When tetragonal Th₂Ge [I4/mcm] is calculated with r²SCAN+rVV10, the bulk modulus is 85 GPa. We ran HSE on Sr3LaNb3O12 [R3] and found that its theoretical band gap Eg is 4.73 eV. We ran HSE06+D3 on BiMg8In7Se16S4 [P3m1] and found that its enthalpy of formation is -0.97 eV/atom. We ran r²SCAN with spin-orbit coupling on orthorhombic Cd₃MgTe₄ [Amm2] and found that its r2SCAN spin splitting at the valence band maximum is 0.000 meV, its VBM k-linear spin-splitting strength (r2SCAN+SOC) is 0.09 eV Å, its Rashba character of the spin texture around the valence band maximum in r²SCAN is 60 %, its single-axis spin fraction at the valence band edge in r²SCAN is 99 % and its r²SCAN-calculated overall uniaxial share of spin polarisation at the valence band edge is 95 %. We ran r²SCAN+rVV10 on Hg5Tl7 [C2/m] and found that its net spin moment is 0.00 μB/atom. We ran r²SCAN on orthorhombic GaNiY₂Ge₅(001) [Amm2] (spin-paired calculation) and found that its surface energy per unit area is 1.13 J/m^2. We ran GGA-PBEsol on the (10-10) surface of Sc5Ge3 [P63/mcm] and found that its surface energy per unit area is 1.64 J/m^2. When PbBi4Te7 [P-3m1] is calculated with optB86b-vdW, the enthalpy of formation is -0.25 eV/atom. As measured, PbBi4Te7 (P-3m1) has a formation enthalpy of -253 kJ/mol (298 K). We ran r²SCAN on trigonal V₂ScK₂CsO₈(0001) [P-3m1] and found that its VBM depth below vacuum is 5.86 eV. When hexagonal BiSc₂Te [P6₃/mmc] is calculated with r²SCAN+rVV10, the net spin moment is 0.00 μB/atom. We ran r²SCAN on hexagonal Nb₂Zr₃Ge₃ [P6₃/mcm] and found that its shear modulus μ is 73 GPa and its E-modulus is 188 GPa. When cubic Ti₃HfC₄ [Pm-3m] is calculated with r²SCAN, the net spin moment is 0.00 μB/atom. When monoclinic ZnGeSbAs [Cc] is calculated with derived from HSE06, and from the study of doping limits (r²SCAN+rVV10, against HSE06's band edges), the width of the Fermi-level window between the doping limits is 0.96 eV. We ran r²SCAN on tetragonal TiLiO₂ [I4₁/amd] and found that its mass per unit volume is 4.18 g/cm3, its E_compound − E_competing phases is -18 meV per atom, its cohesive energy Ec is 5.86 eV/atom and its density of states at the Fermi level is 0.26 per eV per atom. Experimentally, TiLiO2 (Fm-3m) has a density of 3.8 g/cm³ (powder, cubic, disordered Li and Ti). When orthorhombic ThY₃P₄ [Cmmm] is calculated with r²SCAN+rVV10, the average volume per atom is 23.4 Å3/atom. When monoclinic Re₃Tl₂Se₆ [C2/c] is calculated with HSE, the theoretical Eg^dir is 1.77 eV. We ran r²SCAN+rVV10 on rhombohedral MgCN₂(01-12) [R-3m] and found that its semilocal EA is 1.37 eV and its ionization potential (semilocal DFT) is 5.61 eV. We ran HSE on Rb2WF6 [P-3m1] and found that its theoretical band gap Eg is 1.96 eV. We ran r²SCAN+rVV10 on Cu3TaTe4 [I-42m] and found that its mass per unit volume is 6.89 g/cm3, its E_compound − E_competing phases is 222 meV per atom and its cohesive energy Ec is 3.92 eV/atom. When the (001) surface of Er2Cr2C3 [C2/m] is calculated with r²SCAN, the surface energy per unit area is 1.66 J/m^2. We ran r²SCAN on rhombohedral CuMg₂Li₂(0001) [R-3m] and found that its workfunction is 2.54 eV. When orthorhombic Ni₆Fe₅Si [Pmmm] is calculated with r²SCAN, the average volume per atom is 11.1 Å3/atom. When Fe₆Nb₇ μ phase is calculated with r²SCAN, the shear modulus μ is 79 GPa and the E-modulus is 206 GPa. When orthorhombic InBiTe(001) [Pnma] is calculated with r²SCAN+rVV10, the surface energy per unit area is 0.40 J/m^2. We ran r²SCAN on tetragonal AlPt₃Ni₁₂(112) [P4/mmm] and found that its surface energy per unit area is 2.17 J/m^2. When orthorhombic Nb₃Bi₅O₁₅ [Pnc2] is calculated with HSE, the theoretical Eg^dir is 2.56 eV. We ran the study of a defect (r²SCAN, against HSE06's band edges) on a native oxygen interstitial (Oᵢ) in clinoenstatite (MgSiO₃) [P2₁/c] and found that its defect formation enthalpy at mid-gap EF under the growth conditions most favourable to the defect is 2.63 eV and its midgap interstitial formation energy E_form relative to the elemental phase is 1.53 eV. We ran HSE06 with spin-orbit coupling where it matters, averaged at 300 K, over all directions on chalcopyrite GaAgS₂ [I-42d] and found that its avg. mh* at the HSE06 level is 0.98 m_e. We ran r²SCAN+rVV10 on cubic TiAu₃Te₄ [P-43m] and found that its net spin moment is 0.00 μB/atom. We ran an optimally tuned hybrid with spin-orbit coupling on alpha-ZnP₂O₆ and found that its theoretical band gap Eg is 9.18 eV. We ran PBEsol, at the ground state's structure on monoclinic Ba₂SiSe₄ [P2₁/m] and found that its Ce(III) 5d level depth below EC (est.) is 0.97 eV. We ran r²SCAN on hexagonal CoFe₄Th(20-21) [P-6m2] and found that its surface energy per unit area is 2.05 J/m^2.